Simulation summary

amorphous In-Ga-Zn-O (In:Ga:Zn = 3:1:1), Ga atom (bonded to 5 O at 1.87 to 2.08 Å), sample 8, generated by quenching, no defect introduced by r2SCAN with semicore states (remark: such values missed their lab check; a learned potential made the glass) => ⁷¹Ga NMR quadrupolar coupling parameter C_Q 12.5 MHz
V_O in a stack of (001) m-HfO2 between (111) TiN electrodes, in m-HfO2, 7.3 Å from the outermost atomic plane of the electrode at interface 2, coordinated by 3 Hf, 6.3×10¹³ cm⁻² by r2SCAN (remark: one site in one model) => stable charge state for E_F at the electrode Fermi level 0.00 e, electron transfer to the electrode from the defect (QTAIM/Bader), number of electrons 0.03, shortest Hf–Hf interatomic distance across the vacancy 3.33 Å
unsaturated bond on a Si atom bonded to three other Si atoms, close to the interface of HfSiO4 on Si(001), 0.6 Å into the Si from interface 1, the upper (001) face of Si against HfSiO4, total charge 0, reaction: Si-H → H in one of that atom's back bonds by RPBE (remark: one path at one site in one model; the same calculation in HSE06 missed its lab check) => forward activation energy 1.62 eV, reverse barrier 0.10 eV, reaction energy, ΔE 1.51 eV
bare (100)-oriented ZrN surface, ordered monolayer of the amine C6H7N (R-NH2 → RNH2*, R = phenyl) by optB88-vdW on rev-vdW-DF2 geometries (remark: this kind of calculation missed its lab check) => packing density with the lowest energy per molecule among 3.18, 3.82 and 4.77 3.18 molecules/nm²
gas-phase abstraction from SiH3N(CH3)2 by CF3 to form SiH3N(CH2)(CH3) and CHF3 by CCSD(T)//ωB97X-D3(BJ) => ΔH_rxn at 298 K -63.3 kJ mol⁻¹
otherwise H-covered diamond(111), reaction SiH2(g) → SiH2* (addition to dangling bonds; the Si atom bridges the two sites) at two neighbouring top atoms (bare C and bare C), 0.88 nm² cell by r2SCAN+rVV10 (remark: not checked against measurements; a structure isn't fully relaxed; its electronic state is in doubt) => energy of the product relative to the separated reactants -4.14 eV
bare Rh(111), Cl atom (bonded to W, and to 2 Rh of the surface; Cl-W 2.89 Å, Cl-surface Rh 2.43 to 2.45 Å) of intact adsorbed WOCl4, coverage 1.01 per nm² by PBEsol ΔSCF on r2SCAN+rVV10 geometries (remark: not checked against measurements; partly dissociated, with a bond stretched by over 18%; at best metastable, as a reacted form is lower) => Cl 2p3/2 BE shift (after adding the work function of the surface without adsorbates, reference: Cl attached to W in WOCl4 vapor) -2.24 eV
transition state of the gas-phase protolysis Rh(C2H4)2(acac) + PH3 → Rh(C2H4)2(PH2) + Hacac, singlet path; Hacac: acetylacetone (enol), acac: acetylacetonate by ωB97X-D3(BJ) => breaking rhodium–oxygen bond distance 2.09 Å, Rh-O Mayer bond order (breaking bond) 0.23, breaking hydrogen–phosphorus bond distance 1.65 Å, H-P Mayer bond order (breaking bond) 0.58, interatomic distance R(Rh-P) of the incipient bond 2.29 Å, Mayer bond order (MBO) of the Rh–P bond being formed 0.79